Computed values

When Hg substituting for Al (site 2 of 2) in D022 VAl3 (space group I4/mmm) (1 in 27) is calculated with HSE06 hybrid DFT, the substitution energy E_sub is 1.5 eV. When substitutional nitrogen on the oxygen site (NO) (next to 1 Mn) in Sr4RuMnO8 (space group Cmmm, no. 65) (1 of 16 replaced) is calculated with DFT (PBEsol) (remark: not the ground state), the substitution energy E_sub is 4.2 eV. We ran r2SCAN meta-GGA on substitutional hafnium on the molybdenum site (HfMo) in 2H-MoSe2 (1 of 8 replaced) (remark: doubtful: it includes the strain energy of another functional's geometry) and found that its substitution energy E_sub is -0.6 eV. We ran rVV10 on substitutional nitrogen on the oxygen site (NO) (site 1 of 4) in CdSn3O4 (space group P21/m, no. 11) (1 of 16 replaced) and found that its substitution energy E_sub is 3.9 eV. When Al substituting for Co in MnCoPdNi (space group P42/mmc) (1 in 8) is calculated with DFT (PBEsol), the substitution energy E_sub is -1.9 eV. We ran r2SCAN+SOC on substitutional lead on the niobium site (PbNb) in A15 Nb3Ir (1 of 24 replaced) (remark: doubtful: it includes the strain energy of another functional's geometry) and found that its substitution energy E_sub is 1.9 eV. When substitutional titanium on the hafnium site (TiHf) (6-fold site) in Hf2Ir (space group Fd-3m, no. 227) (1 of 16 replaced) is calculated with r2SCAN meta-GGA, the substitution energy E_sub is -0.1 eV. When substitutional lead on the gallium site (PbGa) (site 2 of 3) in La2IrPt3Ga4 (space group C222, no. 21) (1 of 12 replaced) is calculated with rev-vdW-DF2 (remark: doubtful: it includes the strain energy of another functional's geometry), the substitution energy E_sub is 1.6 eV.